| compound | case | method | remark | mean energy of the lowest majority-spin Ta d level in the conduction band (above the valence band edge) [eV] | bottom of the lowest majority-spin Ta d level in the conduction band (above the valence band edge) [eV] | top of the lowest majority-spin Ta d level in the conduction band (above the valence band edge) [eV] | filling of the lowest majority-spin Ta d level in the conduction band [%] | share on Ta of the lowest majority-spin Ta d level in the conduction band [%] |
|---|---|---|---|---|---|---|---|---|
| Ta-doped β-Ga₂O₃ (C2/m, 1.67% of Ga sites substituted, 6.3×10²⁰ cm⁻³) | periodic neutral impurity centers, 6 O in the first coordination shell, pristine r2SCAN lattice vectors, non-SOC calculation | r2SCAN | not checked against measurements | 3.32 | 3.29 | 3.36 | 100 | 73 |